| crystal | symmetry | functional | result |
|---|---|---|---|
| ω-hafnium | - | r2SCAN meta-GGA | shortest Hf–Hf distance 2.87 Å |
| CuSeF | Pmn21 | r2SCAN meta-GGA | cell volume per atom 15.1 A^3/atom |
| Pd5AgBi2 | I4/mmm | r2SCAN meta-GGA | resistivity–mean free path product along the worst axis 16.7 ×10⁻¹⁶ Ω m² |
| AgAuSn₄ | P2/m, no. 10 | r2SCAN meta-GGA | main component V_zz of the EFG tensor at Ag 0.75 ×10²¹ V/m²; η of the EFG at Ag 0.75 |
| Rh₃BSb | P1̄, no. 2 | r2SCAN meta-GGA | cell volume per atom 14.0 A^3/atom |
| SrBiVO₅ | P1̄, no. 2 | r2SCAN meta-GGA | elastic constant C24 2.9 GPa; elastic constant C25 13.2 GPa; elastic constant C26 -3.4 GPa; elastic constant C34 -6.0 GPa; elastic constant C35 -16.2 GPa; elastic constant C36 17.9 GPa |
| YTiSi₂O₇ | C2, no. 5 | r2SCAN+U | saturation magnetization 0.089 T |
| Hf2VB2 | P4/mbm | r2SCAN meta-GGA | log-log slope of magnetic moment versus volume 0.96; incompressibility K 186 GPa |
| LaAu₈Ga₄ | I4/mmm, no. 139 | r2SCAN meta-GGA | cell volume per atom 18.2 A^3/atom |
| Cu2MnAsO6 | P1 | HSE06 hybrid DFT | largest unsigned sphere-projected magnetic moment among manganese sites 4.01 Bohr magnetons; largest unsigned sphere-projected magnetic moment among copper sites 1.02 Bohr magnetons; largest unsigned sphere-projected magnetic moment among oxygen sites 0.13 Bohr magnetons |
| Sc₃HfAu₄ | R3̄m, no. 166 | r2SCAN meta-GGA | elastic constant C11 183 GPa; elastic constant C12 97.9 GPa; elastic constant C13 79.6 GPa; elastic constant C33 185 GPa; elastic constant C44 31.2 GPa; elastic constant C14 -11.9 GPa |
| Cu5Au6Al | P2/m | r2SCAN meta-GGA | L* value 85; a* value 2; yellowness (b*) 13; CIELAB chroma C* 14 |